DFT results

[PBE] Ti12Al3InN4 (Im-3m): calculated E_gap = 0.00 eV
[AM05] CdZnS2 (P3m1), (11-20) surface, 6.0 Å film (remark: doubtful: it includes the strain energy of another functional's geometry): surface energy per unit area = 0.39 J/m²